Simulation summary

Crystal	Symmetry	Method	Result
SnGa<sub>3</sub>In<sub>6</sub>	R32	r2SCAN meta-GGA	real part of the dielectric function at 633 nm -37; imaginary part of the dielectric function at 633 nm 25
GaMg<sub>2</sub>SbN<sub>4</sub>	Pmn2<sub>1</sub>	r2SCAN meta-GGA	first-order pressure coefficient of the electronic gap 36.5 meV/GPa; calculated derivative of the band gap with respect to ln V -5.23 eV; calculated dE_g^dir/d ln V -5.23 eV; bulk modulus 143 GPa
PdNa<sub>4</sub>GeO<sub>6</sub>	C2	r²SCAN with spin–orbit coupling	valence-band spin splitting Δ<sub>v</sub> 87 meV; conduction-electron spin splitting 9 meV
ordered Ta<sub>0.5</sub>Nb<sub>0.5</sub>Ir	P4/mmm	r2SCAN meta-GGA	calculated band gap 0.00 eV
Mg<sub>12</sub>Ba<sub>2</sub>Ge<sub>7</sub>	P-3	r²SCAN shifted to the HSE06 gap	calculated E<sub>onset</sub> − E<sub>g</sub> 0.29 eV; direct absorption onset at α = 10 μm⁻¹ 1.42 eV; direct-transition absorption coefficient α(589 nm) 54 per μm; ideal solar cell efficiency η (thickness L = 0.5 μm, direct absorption) 8.5 %
ZnPt<sub>2</sub>Ca	R-3m	r2SCAN meta-GGA	volume-normalized absorption cross section of a small nanosphere in water (400–700 nm) 17 μm²/μm³; volume-normalized absorption cross section of a small nanosphere in water (700–1350 nm) 5.3 μm²/μm³
GaIn<sub>6</sub>	C2/m	r2SCAN meta-GGA	4p orbital population per Ga atom (occupied states) 1.9; E<sub>F</sub>-referenced center of mass of the occupied Ga 4p partial DOS -3.30 eV
CuBi<sub>2</sub>F<sub>12</sub>	P-1	r²SCAN+rVV10	elastic constant C<sub>45</sub> 4.4 GPa; elastic constant C<sub>46</sub> 2.1 GPa; elastic constant C<sub>56</sub> -3.4 GPa
Sn<sub>2</sub>In<sub>15</sub>Ba<sub>2</sub>	R-3m	r2SCAN meta-GGA	5p orbital population per Ba atom (occupied states) 6.0; E<sub>F</sub>-referenced center of mass of the occupied Ba 5p partial DOS -14.48 eV; 5s orbital population per In atom (occupied states) 1.3; E<sub>F</sub>-referenced center of mass of the occupied In 5s partial DOS -4.90 eV; 5p orbital population per In atom (occupied states) 1.9; E<sub>F</sub>-referenced center of mass of the occupied In 5p partial DOS -3.40 eV
AlPdY	Pbcm	r2SCAN meta-GGA	unscreened Drude plasma energy 3.37 eV; minimum Drude plasma frequency over polarization directions 3.09 eV; energy of the lowest-lying plasmon 13.94 eV; plasmonic FOM (−Re ε/Im ε) at 633 nm 0.49; solar absorptance α<sub>s</sub> (opaque) 39 %; visible transmittance T<sub>vis</sub> at a film thickness of 10 nm 36 %
Ga<sub>27</sub>As<sub>26</sub>N	P1	r²SCAN with spin–orbit coupling	Δ<sub>SO</sub> 0.31 eV; valence-band spin splitting Δ<sub>v</sub> 0.00 meV; conduction-electron spin splitting 0.00 meV
ordered TiGe<sub>0.25</sub>Si<sub>1.75</sub>	P-1	r2SCAN meta-GGA	elastic constant C<sub>45</sub> 0.0 GPa; elastic constant C<sub>46</sub> -0.1 GPa; elastic constant C<sub>56</sub> -3.4 GPa
Ga<sub>2</sub>NiCa	Cmcm	r2SCAN meta-GGA	Ni quadrupolar coupling constant C<sub>Q</sub> (absolute value) 8.57 MHz; highest-frequency Ni NQR line 4.62 MHz; principal EFG component V<sub>zz</sub> at the Ga site 7.27 ×10²¹ V/m²; η<sub>Q</sub>(Ga) 0.11; Ga quadrupolar coupling constant C<sub>Q</sub> (absolute value) 30.1 MHz; highest-frequency Ga NQR line 15.1 MHz
half-Heusler PtScSb	F-43m	GW (G0W0 from r²SCAN)	calculated band gap 0.79 eV
Ba2Mg3GaSn4	P-4m2	r2SCAN meta-GGA	electronic DOS at the Fermi energy 0.25 per eV per atom
BiCu5S4	Pmmn	r2SCAN meta-GGA	6s orbital population per Bi atom (occupied states) 1.9; band center ε_6s − E<sub>VBM</sub> of occupied Bi states -11.26 eV; 6p orbital population per Bi atom (occupied states) 2.5; 3d orbital population per Cu atom (occupied states) 9.7; band center ε_3d − E<sub>VBM</sub> of occupied Cu states -2.50 eV; 3p orbital population per S atom (occupied states) 4.9